crystal  space group  case  theory  remark  result
(101) surface of α-cristobalite SiO2 with 4.9 Q³ silanols per nm²  -  reaction O-Sn(NMe2)3* + H2S → O-Sn(NMe2)2(SH)* + HNMe2 (co-reactant's ligand exchange; following O-H* + Sn(NMe2)4 → O-Sn(NMe2)3* + HNMe2; the grafted Sn is bonded to one O of the surface), 1.63 nm² cell  rev-vdW-DF2//r2SCAN+rVV10  r2SCAN+rVV10 missed its lab check on barriers  E_a from an intermediate 0.19 eV; E_TS relative to the separated reactants -0.35 eV; reverse activation energy relative to the adsorbed products 0.35 eV; largest energy rise from any state to any later state along the reaction coordinate, including product desorption 0.19 eV
MgCp2 adsorbed on bare Cu2O(111)  -  coverage 0.81 per nm², intact  r2SCAN+rVV10  partly dissociated, with a bond stretched by over 18%; a bond of the surface opens  shortest interfacial C-Cu bond, adsorbate C to substrate Cu 1.99 angstrom; shortest interfacial Mg-O bond, adsorbate Mg to substrate O 1.95 angstrom; maximum adsorption-induced Mg–C bond length change 1.133 angstrom; maximum change in C–C bond length upon adsorption -0.038 angstrom; maximum adsorption-induced C–H bond length change 0.013 angstrom
outward P diffusion at stepped Ir(211)  -  1.4 P atoms/nm², from its most stable site up to 2.15 Å deep to that on the surface  rev-vdW-DF2 + harmonic transition-state theory  not checked against measurements; a host atom moved far off its site; metastable, as a structure with a displaced host atom lies lower; the saddle leads to a state with a displaced host atom  lg(k/s⁻¹) at 200 °C 11.8; lg(k/s⁻¹) at 300 °C 12.0; lg(k/s⁻¹) at 400 °C 12.2
a 6-atom Mn cluster on bare Si(100), with buckled dimers (p(2×2))  -  lowest form found, unreacted with the surface  HSE06+D3(BJ)//r2SCAN+rVV10  the same calculation in r2SCAN+rVV10 missed its lab check; an atom lies within the surface; the intact adatom is only metastable; the flat form isn't level  E_b/n relative to isolated adatoms (positive = attractive) 0.53 eV
cubic InAl3As4  No. 215  vanadium dopant on an In site, an ordered alloy  DD-RSH-CAM  less sure for a partly filled d or f shell; this method missed its lab check  ε(0/-) − E_v 1.37 eV; E_c − ε(0/-) 0.89 eV
α-AlF3, (11-20) surface  -  reaction AlBr* + F* + SiBr4(g) → AlBr2* + SiFBr3(g) at a top Al atom (originally bonded to 5 F), 1.39 nm² cell  RPBE//r2SCAN+rVV10  not checked against measurements; a state may be metastable  reaction energy of ligand uptake 0.60 eV
corundum (alumina)  -  H-Zn pair (H_i–Zn_Al), charge +2, spin 1, about C1 symmetry, nucleus: O with 3 Al at 1.88 to 2.00 Å, 2.72 Å from the atom with the most spin  r2SCAN on HSE06 geometries  -  electric quadrupole interaction constant eQV_zz/h of O-17 -10.6 MHz; spin density integrated over the atom's Voronoi cell 0.682 electrons
monoclinic zirconia  -  Si-Al pair (Si_Zr–Al_Zr), charge -1, C1 symmetry, local vibrational mode: the 3rd highest of 3  RPBE at r2SCAN's lattice  its lab check passed, but had no case like this; may lie within the host's longitudinal optical band  harmonic vibrational frequency (72-site supercell, single k-point) 830 cm⁻¹
uncoated hexagonal La2O3 (0001)  -  ordered monolayer of the sulfonic acid C10H5F17O3S (R-SO3H → RSO3* + H*, R = 1H,1H,2H,2H-perfluorodecyl, H* on a surface anion)  optB88-vdW on rev-vdW-DF2 geometries  not checked against measurements; a small difference, which magnifies errors; at one density or more, includes a rearrangement of the surface  differential reaction energy per molecule from 2.49 to 2.99 molecules/nm² (negative = favorable) -3.9 eV; differential reaction energy per molecule from 2.99 to 3.74 molecules/nm² (negative = favorable) -4.2 eV
gaseous SnEt3  -  name: triethyltin  binary-encounter-Bethe (BEB) theory on G0W0 levels//ωB97X-D3(BJ)  this method missed its lab check  peak electron-impact total ionization cross section (TICS) 23.6 Å²
HfSiO4  I41/amd  Co on Hf's site, net spin 3 μB at charge -2 and 2 μB at charge -3  HSE  such values missed their lab check  energy released on relaxing charge state -2 from the equilibrium geometry of charge state -3 to its own 1.13 eV; HR factor, q = -2, starting at the q = -3 geometry 30; accepting-mode phonon energy ħΩ for charge state -2, along the -2/-3 configuration coordinate 31 meV; accepting-mode phonon energy ħΩ for charge state -3, along the -2/-3 configuration coordinate 28 meV; FWHM at 0 K of the luminescence from hole capture by a centre of charge -3 0.55 eV
zinc-blende ZnSe  No. 216  H dopant on a Se site, charge +1, H relaxed off the site  r²SCAN  -  H off-centering distance d_off 0.85 angstrom
(Al_Ga + F) near the a-SiO2/a-InGaZnO4 interface (model 2)  -  4.1 Å into the amorphous InGaZnO4 from interface 1  HSE  one site in one model; includes a wider rearrangement of the stack; not checked against measurements  binding energy of F relative to interstitial F at 7.0 Å into the amorphous InGaZnO4, positive for bound, E_F at the a-InGaZnO4 VBM 2.48 eV
bare Rh(111)  -  ordered monolayer of the thiol C11H25NS (R-SH → RS* + ½ H2, R = 11-aminoundecyl), 4.02 molecules per nm², 1 per cell  r2SCAN+rVV10 on rev-vdW-DF2 geometries  not checked against measurements  reaction energy per molecule relative to the uncoated surface and gas-phase molecules (negative = favorable) -3.18 eV; bare-substrate work function 5.24 eV
clean NiSi(010) (Pnma setting, b the shortest axis)  -  N atom (bonded to 2 C and Ta) of intact adsorbed Ta(NtBu)(NEt2)3, coverage 0.44 per nm²  PBEsol ΔSCF on r2SCAN+rVV10 geometries  not checked against measurements; the thin slab distorts; the surface is metastable, as it has a lower form  core-level N 1s binding-energy shift (relative to N bonded to 2 C and Ta in gaseous Ta(NtBu)(NEt2)3, after adding the adsorbate-free surface's work function) 0.49 eV
SiH2OH(a) → SiHOH(a) + H(a) on the Ru(10-11) facet  -  -  rev-vdW-DF2  -  ν_imag of the transition state (magnitude, slab frozen) 120 cm⁻¹; net atomic Bader charges summed over the adsorbate in the transition state 0.26 e; zero-point energy contribution to the forward activation barrier -0.02 eV
CoCp(CO)2 adsorbed on GaN(0001), with NH2 on three in four of the top Ga atoms and NH3 on the rest  -  coverage 0.95 per nm², intact  r2SCAN+rVV10  the slab has an unscreened polarization field  min. nonbonded d(O···H), O in adsorbate, H in surface 2.56 angstrom; maximum adsorption-induced Co–C bond length change 0.045 angstrom; maximum change in C–C bond length upon adsorption 0.025 angstrom
interstitial H atom close to the interface between SiO2 and 4H-SiC(11-20)  -  6.8 Å into the 4H-SiC from interface 1, bonded to 1 C + 1 Si at charge +1, bonded to 4 Si at charge -1  HSE  one site in one model; shallow levels aren't counted; its depth differs with its charge  favored charge state with the Fermi energy at the 4H-SiC VBM 1 e; stable charge q for a Fermi energy at the 4H-SiC conduction-band edge -1 e
gaseous Rh(O2CH)  -  name: (formato)rhodium  G0W0@ωB97X-D3(BJ)//ωB97X-D3(BJ)  not checked against measurements  negative of the energy of occupied level 13 relative to vacuum, counted from the highest, degenerate levels grouped 19.5 eV; negative of the energy of occupied level 14 relative to vacuum, counted from the highest, degenerate levels grouped 29.7 eV; negative of the energy of occupied level 15 relative to vacuum, counted from the highest, degenerate levels grouped 32.6 eV
Ti(N(CH3)2)4(g) + 2SiH2Cl2(g) = TiSi2(s) + 2HN(CH3)2(g) + 2CH3NCH2(g) + 4HCl(g)  -  -  CCSD(T) with measured sublimation enthalpies and rev-vdW-DF2's formation energy of the solid  -  enthalpy of reaction at 298 K 4.82 eV
O diffusion along the Σ11 (113)[1-10] symmetric tilt grain boundary in fcc Au  -  -  GGA-PBEsol  the same calculation in r2SCAN missed its lab check  energy change on segregation from the lowest-energy site in bulk Au (negative if energetically favourable) -0.43 eV
a single W adatom on Cu(111) with Ga in a quarter of its top layer  -  -  r2SCAN+rVV10  not checked against measurements; functionals disagree on its spin; the added element's arrangement is assumed  adatom migration barrier for hopping in the most favorable direction 0.123 eV; activation energy for adatom exchange with a surface atom 0.597 eV
symmetric Σ9 (221)[1-10] tilt boundary with W-for-Al substitution in RuAl (CsCl prototype)  -  1.25 solute atoms per nm²  GGA-PBEsol  not checked against measurements; the solute's site lies off the boundary plane  lowest segregation energy relative to the same kind of site in bulk RuAl (negative if bound) 0.33 eV
fluorinated bixbyite In2O3(111) with 3.4 F/nm²  -  ligand transfer F* + SOCl2 → Cl* + SOFCl, which hands Cl to a top In atom (originally bonded to 3 O and 3 F), 1.78 nm² cell  transition-state theory on ωB97M-V//r2SCAN+rVV10  r2SCAN+rVV10 missed its lab check on barriers; a higher saddle may lie on the way; the barrier may be largely the molecule's release from another site; the products lie above the transition state; the reagent may bind far more strongly at the surface's O  lg(k/s⁻¹) at 150 °C, reactant already adsorbed -4.5; lg(k/s⁻¹) at 250 °C, reactant already adsorbed -1.3; lg(k/s⁻¹) at 350 °C, reactant already adsorbed 0.9
amorphous indium gallium zinc oxide with an atomic ratio of In:Ga:Zn = 1:4:1  -  Ga atom (bonded to 4 O; 2.79 Å from the defect) at interstitial H (charge -1; as H on metal; nearest metals Ga at 1.6 Å, Zn at 1.8 Å, Ga at 2.8 Å, Ga at 2.9 Å and In at 3.1 Å)  LAK on r2SCAN geometries  such values missed their lab check; a learned potential made the glass; usually not the lowest form at this charge; includes a lasting rearrangement of the glass  NQCC C_Q for Ga-71 17.3 MHz
reaction Ni(tmeda)Cl2(g) + 11 AlH(CH3)2(g) → NiAl3(s) + 6 Al(CH3)3(g) + 2 Al(CH3)2Cl(g) + tmeda(g) + 11/2 H2(g)  -  tmeda: tetramethylethylenediamine  ωB97M-V with measured sublimation enthalpies and rev-vdW-DF2's formation energy of the solid  this method missed its lab check  enthalpy of reaction at 298 K -7.45 eV
reaction W((CH3)3CN)2(N(CH3)2)2* → W((CH3)3CN)(N(CH3)2)2* + (CH3)3CN* on W(110)  -  -  r2SCAN+rVV10//rev-vdW-DF2  this method puts whole depositions too far uphill  energy change of the surface reaction, each species adsorbed on its own -1.94 eV
a free-standing (101) film of 6 cation layers cut from anatase (I41/amd) TiO2  -  2×1 cell, bare, doped with 1 Si for Ti per 39 Å² cell, dopants in the outermost cation layer  r2SCAN on r2SCAN+rVV10 geometries  not checked against measurements  solution energy (taking up α-cristobalite and giving off rutile TiO2) 1.075 eV per Si; ΔE_vac(doped) − ΔE_vac(undoped) with ΔE_vac taken as dopant-side face minus far face 0.19 eV
gaseous PtCpMe3⁺  -  doublet, cation of: (cyclopentadienyl)trimethylplatinum  ωB97X-D3(BJ)  -  lowest methyl ligand spin population (Hirshfeld) 0.05; maximum Hirshfeld α − β electron population of any one Me ligand 0.07
m-ZrO2 (-111) slab in vacuum (P21/c, 6 cation layers)  -  bare, doped with 1 Nb for Zr and 1 N for O per 44 Å² cell, dopants in the outermost cation layer  r2SCAN+rVV10  this method missed its lab check  Nb segregation energy relative to the central layer of the film, negative for favorable segregation -0.445 eV per Nb
orthorhombic Nb3B4  No. 71  averaged over orientations, single crystal with fully diffuse surfaces  r2SCAN + a Boltzmann size-effect model  not checked against measurements; its bulk resistivity comes from a calculation that missed its lab check  resistivity of a 5 nm wide square wire at 295 K 30.6 micro-ohm cm; resistivity of a 10 nm wide square wire at 295 K 20.1 micro-ohm cm; resistivity of a 20 nm wide square wire at 295 K 14.8 micro-ohm cm; resistivity of a 50 nm wide square wire at 295 K 11.6 micro-ohm cm
clean Pt(111)  -  surface Pt atom (bonded to 9 Pt, and to C of the adsorbate; 0.2 Å above the adsorbate-free surface's top heavy atom) beside the adsorbed product of the step ZnEt2 → ZnEt* + Et*, coverage 0.94 per nm²  r2SCAN ΔSCF on r2SCAN+rVV10 geometries  its lab check passed, but had no case like this; the program warned about the relaxation's electronic state; the product may have lower forms  Pt 4f7/2 BE (vs. E_F, one-point calibration to experiment) 71.50 eV; Pt 4f7/2 binding energy shift relative to the substrate peak 0.44 eV; initial-state part of BE(Pt 4f7/2) − BE(substrate Pt 4f7/2) -0.03 eV; final-state relaxation term in BE(Pt 4f7/2) − BE(substrate Pt 4f7/2) 0.47 eV